{"formula": "4Hc-TaSe₂", "xc": "r2SCAN+rVV10", "computed Eg [eV]": 0.00, "measured": "TaSe2 (2H, P63/mmc): band gap 0 eV (a metal, no gap)"}